1. Cs2LiAgBrCl3 (Pmm2): r²SCAN CBM effective mass 0.39 m_0
2. Hf4TiZn5 (P4/mmm): r2SCAN+SOC (remark: doubtful: it includes the strain energy of another functional's geometry) formation enthalpy -0.23 eV/atom
3. InAl3P3As (C2): HSE theoretical largest spacing between adjacent energy levels near the Fermi level 1.573 eV, theoretical E_LUMO − E_HOMO 1.573 eV
4. AgCu8 (R-3): GGA-PBEsol theoretical E_gap 0.00 eV
5. LaUAs2 (P4/mmm): PBEsol+SOC theoretical E_gap 0.00 eV
6. CuFeCoGe2 (Pmma): vdW-DF2 average volume per atom 14.1 Å3/atom
7. BaTa2O6 (barium metatantalate) (P-31m), (11-20) surface plane, 5.3 Å film: HSE valence band maximum below the vacuum level 7.36 eV
8. Ti3C(100) (Immm), 9.1 Å film: HISS theoretical E_gap 0.00 eV